Calculated properties

(11-20) CaZnOS surface in P63mc, film thickness 7.5 Å
functional: GGA-PBEsol
theoretical direct gap Eg,dir: 2.883 eV
measured: bulk CaZnOS (hexagonal, P63mc): band gap = 3.7 eV

CaAs2 in P21/m, Ge substituting for As (site 2 of 2), 1 of 16 replaced
functional: r²SCAN
a-axis lattice constant: 4.475 angstrom
lattice parameter b: 3.762 angstrom
unit-cell edge length c: 8.519 angstrom
average of the 2 shortest interatomic distances from the doping site: 2.506 angstrom
relative variation of the volume per atom: -0.117 %

Ti6Pt7Al16 in Fm-3m
functional: SCAN
remark: doubtful: it includes the strain energy of another functional's geometry
ΔHf: -1.06 eV atom⁻¹

LaAlB2O6 in R-3, Y substituting for La, 1 in 4
functional: AM05
theoretical maximum bandgap in the neighbourhood of the Fermi energy: 5.016 eV
theoretical E_LUMO − E_HOMO: 5.016 eV

ordered Mg0.6Cd0.2Zn0.2S0.6Se0.4 in Cm
functional: HSE
ΔHf: -1.23 eV atom⁻¹

RbZnP in P63/mmc
functional: r²SCAN
a-axis lattice constant: 4.082 angstrom
unit-cell edge length c: 10.86 angstrom

La2Cu6P3 in P31m, neutral Cu vacancy (10-fold site), 33 atoms/cell
functional: r²SCAN
average displacement of first-nearest-neighbor atoms away from the defect site: -0.024 angstrom
maximum displacement of a host atom from its unrelaxed position: 0.538 angstrom

MnNi3Te2Se2 in Cmm2
functional: r²SCAN
mean density of states in a window of roughly ±0.4 eV centred on EF: 0.621 states/eV per atom

(010) CaTa2O6 surface in C2/m, film thickness 5.7 Å
functional: r²SCAN+D3(BJ)-ATM
CBM depth below vacuum: 2.36 eV

Sr2MgTeO6 in C2/m, Se substituting for O (5-fold site), 1 of 24 replaced
functional: r²SCAN
substitutional energy: 5.37 eV

(110) Fe3Ge surface in Fm-3m, film thickness 4.0 Å
functional: GGA-PBEsol
mean density of states in a window of roughly ±0.2 eV centred on EF: 1.006 states/eV per atom
degree of spin polarisation around EF: -49.36 %
largest on-site spin moment: 2.693 Bohr magnetons

ordered Hf0.5Zr0.5TaTe4 in P-3m1
functional: r²SCAN+D3(BJ)
a-axis lattice constant: 3.835 angstrom
unit-cell edge length c: 27.16 angstrom